Ba6 S3 Se1 Te2 [C2, monoclinic]; PET-OMat-S (machine-learned potential) (remark: without LO-TO splitting); highest phonon wavenumber at q = 0 (without LO–TO splitting): 194 cm⁻¹
AuCd2AlSe4 [I-42m], on the lattice of AgCd2AlSe4; PBEsol (remark: without LO-TO splitting); highest phonon wavenumber at q = 0 (without LO–TO splitting): 335 cm⁻¹
Mo4 Nb1 V1 [P-3m1, trigonal]; HSE06 (remark: doubtful); N(E) within ~0.2 eV of E_F: 0.455 states/eV per atom
Al1 As2 B4 Sb3 [Imm2, orthorhombic], uniaxial strain ε = +2.25% along [001]; r²SCAN+rVV10; N(E) within ~0.2 eV of E_F: 0.066 states/eV per atom
Ni2 Sn1 Ta2 [Cmmm, orthorhombic]; r²SCAN; V/N: 15.4 A^3/atom
Al6 O12 Te1 [R-3, rhombohedral]; SevenNet-l3i5 (machine-learned potential) (remark: without LO-TO splitting); highest phonon wavenumber at q = 0 (without LO–TO splitting): 784 cm⁻¹
Ta2Ru [I4/mcm]; LDA; V/N: 16.6 A^3/atom
H4 Mg1 Rb2 [I4/mmm, tetragonal], keeping the Cs2MgH4 lattice; LDA; computed VBM–CBM gap: 2.68 eV
F4 In1 Lu1 [C2/c, monoclinic]; r²SCAN+SOC; ΔH_f: -3.47 eV atom⁻¹
Mn3Ag3O4 [R-3m]; r²SCAN (remark: not the ground state); N(E) within ~0.2 eV of E_F: 0.248 states/eV per atom; spin polarization ratio near the Fermi energy: -99.98 %; maximum local spin moment: 3.830 μB
Mn3FeNi2 [P4/mmm], -3% biaxial strain in the (110) plane; PBEsol; net spin moment: 1.89 μ_B/atom
Al2 As1 Ga1 P2 [P3m1, trigonal]; r²SCAN; lowest zone-centre optic mode frequency (negative when imaginary): 72.09 cm⁻¹; isotropic average of the lattice thermal conductivity tensor at room temperature: 46.28 W/(m·K); κ_L perpendicular to c at room temperature: 51.78 W/(m·K); phonon thermal conductivity along the c-axis at room temperature: 35.29 W/(m·K); average lattice thermal conductivity of the isotopically pure crystal at room temperature: 47.05 W/(m·K)
Ge6 Pd1 Pt1 Sr2 [Amm2, orthorhombic]; PBEsol; ΔH_f: -0.64 eV atom⁻¹
As2 Ba1 Cu2 [P4/nmm, tetragonal]; HISS; N(E) within ~0.2 eV of E_F: 0.293 states/eV per atom
Au1 Br1 Ca2 O2 [R-3m, rhombohedral]; HSE06; ΔH_f: -2.12 eV atom⁻¹
HfZr2Co6Sn3 [Immm]; rVV10; computed VBM–CBM gap: 0.00 eV
SrAgO2 [P4/mmm]; LDA; bulk modulus B: 121 GPa
RbAlPH [P63mc]; PET-OMAD-S (machine-learned potential); V/N: 21.3 A^3/atom
Ba1 La2 O3 [P-3m1, trigonal]; r²SCAN; ΔH_f: -2.97 eV atom⁻¹
ordered In0.75Ga0.25P0.5Sb0.5 [Cm, monoclinic], P = 3 GPa; HSE06; computed VBM–CBM gap: 0.53 eV
CsInBr2 [R-3m]; PET-OMAD-S (machine-learned potential); G_Hill: 6.09 GPa; VRH Young's modulus: 16.26 GPa; C11: 25.08 GPa; C12: 12.36 GPa; C13: 13.69 GPa; C33: 18.94 GPa
Au1 Cs1 Mg1 S2 [Cmme, orthorhombic]; MACE-MPA-0 (machine-learned potential); ΔH_f: -1.06 eV atom⁻¹
B3 C1 Zr4 [P2/m, monoclinic]; PBEsol; N(E) within ~0.2 eV of E_F: 0.425 states/eV per atom; G_Hill: 105.2 GPa; VRH Young's modulus: 264.9 GPa; polycrystalline Poisson's ratio ν (Hill average): 0.260; polycrystalline longitudinal elastic wave velocity v_l: 7.275 km/s; transverse elastic wave velocity in the polycrystal: 4.146 km/s
Na1 O1 Rb5 S1 Te1 [P4mm, tetragonal]; PBEsol; computed VBM–CBM gap: 1.14 eV
ordered In0.25Al0.75P0.5Sb0.5 [Cm, monoclinic], keeping the GaAl3P2Sb2 lattice; r²SCAN; mean NN distance: 2.429 Å; average nearest-neighbor distance at the 4-coordinate In site: 2.632 Å
Au1 Ba1 Sr1 Zn1 [R3m, rhombohedral]; vdW-DF3-opt1; N(E) within ~0.2 eV of E_F: 0.861 states/eV per atom; mean Fermi speed: 3.653 10⁵ m/s
CuInGeS4 [I-4], +3% biaxial strain in the (100) plane; SevenNet-l3i5 (machine-learned potential); E_strain: 6.619 meV/atom; average in-plane stress (tensile positive): 1.496 GPa
Al1 Mo1 Ni1 Ti1 [F-43m, cubic]; PBEsol (remark: without LO-TO splitting); highest phonon wavenumber at q = 0 (without LO–TO splitting): 324 cm⁻¹
ordered Zr1.5Ti0.5BiP [P3m1, trigonal]; SevenNet-l3i5 (machine-learned potential); lowest zone-centre optic mode frequency (negative when imaginary): 56.00 cm⁻¹
Sc2HfCdC [P4/mmm], on the lattice of Sc2HfInC; PBEsol; mean NN distance: 2.426 Å; average nearest-neighbor distance at the 12-coordinate Cd site: 3.169 Å
B2 Ca1 S4 [Cccm, orthorhombic]; PBEsol (remark: doubtful); harmonic mean of the directional hole effective masses: 0.608 m_0
Al3 B1 P1 Sb3 [R3m, rhombohedral]; r²SCAN; mass density: 4.038 g/cm3; mean NN distance: 2.455 Å; unit cell dimension a: 4.134 Å; unit-cell parameter c: 40.69 Å; average nearest-neighbor distance at the 4-coordinate B site: 2.405 Å